Formula  Symmetry  Case  Theory  Theoretical bandgap [eV]
WMo2Se6  P-6m2  +3% biaxial strain in the (0001) plane, other dimensions held  DFT-LDA  0.7